DFT results

SiC (silicon carbide) [P63mc, no. 186], substitutional Ge on the Si site at the (4,1) stacking fault on the (0001) plane, 4H, Zhdanov symbol read toward the Si-face, q = 0, referenced to its hexagonal site in bulk by PBEsol on rescaled r2SCAN geometries (VASP) (remark: not checked against measurements) -> site energy (0.3 Å from the fault's middle towards the cation face, in cubic stacking) 0.018 eV, site energy (2.2 Å from the fault's middle towards the anion face, in cubic stacking) 0.017 eV, site energy (2.8 Å from the fault's middle towards the cation face, in hexagonal stacking) 0.000 eV
Ge (germanium) [Fd-3m, no. 227], Pd interstitial at the (111) intrinsic stacking fault, charge q = 0, vs. its ground-state bulk site by r2SCAN (VASP) (remark: not checked against measurements; the reference site may not be converged) -> site energy (0.0 Å from the fault's middle, beside 6 Ge) -0.223 eV, site energy (1.6 Å from the fault's middle, beside 6 Ge) -0.047 eV, site energy (1.7 Å from the fault's middle, beside 6 Ge) 0.049 eV, site energy (3.1 Å from the fault's middle, beside 6 Ge) -0.097 eV, site energy (11.5 Å from the fault's middle, beside 6 Ge) 0.008 eV, site energy (13.1 Å from the fault's middle, beside 6 Ge) 0.024 eV
GaAs (gallium arsenide) [F-43m, no. 216], Tl_Ga at the ESF on the (111) plane, charge state 0, relative to its bulk site by HSE06 on r2SCAN geometries (VASP) (remark: not checked against measurements) -> site energy (1.2 Å from the fault's middle towards the anion face, in cubic stacking) 0.002 eV, site energy (2.0 Å from the fault's middle towards the cation face, in hexagonal stacking) -0.030 eV
Si (silicon) [Fd-3m, no. 227], sulfur on a silicon site at a coherent twin boundary (CTB) on (111), charge state 0, relative to its bulk site by HSE06 on r2SCAN geometries (VASP) (remark: not checked against measurements) -> site energy (1.2 Å from the fault's middle, in hexagonal stacking) 0.019 eV, site energy (2.0 Å from the fault's middle, in cubic stacking) -0.150 eV
Al (aluminum) [Fm-3m, no. 225], beryllium on an aluminum site at a coherent twin boundary (CTB) on (111), vs. its position in the bulk host by PBEsol on rescaled r2SCAN geometries (VASP) (remark: not checked against measurements) -> site energy (0.0 Å from the fault's middle, in hexagonal stacking) 0.038 eV, site energy (2.3 Å from the fault's middle, in cubic stacking) 0.016 eV, site energy (4.6 Å from the fault's middle, in cubic stacking) -0.011 eV
Al3Sc (scandium trialuminide) [Pm-3m, no. 221], palladium on a scandium site at a coherent twin boundary (CTB) on (111), mirror-related twin domains, vs. its bulk position by PBEsol on rescaled r2SCAN geometries (VASP) (remark: not checked against measurements; the reference site may not be converged; a lower structure may be missing) -> site energy (0.0 Å from the fault's middle, beside 12 Al) -0.062 eV, site energy (2.3 Å from the fault's middle, beside 12 Al) -0.235 eV
Cu (copper) [Fm-3m, no. 225], manganese impurity atom on the (100) facet, unreconstructed vicinal (9 -1 1) surface, steps along [011], terrace width 11.4 Å, one Mn per 7.6 Å of step length, relative to Mn substituting for a surface-layer Cu atom at the terrace center by DFT-PBEsol (remark: not checked against measurements) -> site energy (in place of a step-edge Cu atom) 0.07 eV, site energy (in place of a top-layer Cu atom at the step's foot) -0.04 eV, site energy (attached to the step as an adatom, with the extra Cu atom at the bulk's energy) 0.33 eV, site energy (as an adatom on the terrace, with the extra Cu atom at the bulk's energy) 0.91 eV
GaP [F-43m], S on P's site at the antiphase boundary on (110), after sliding sideways from the ideal structure, charge +1, relative to its site in the bulk by r2SCAN (VASP) (remark: not checked against measurements) -> site energy (1.0 Å from the fault's middle, beside 1 P and 3 Ga) 0.569 eV, site energy (2.9 Å from the fault's middle, beside 4 Ga) -0.057 eV, site energy (4.8 Å from the fault's middle, beside 4 Ga) 0.009 eV, site energy (6.8 Å from the fault's middle, beside 4 Ga) -0.022 eV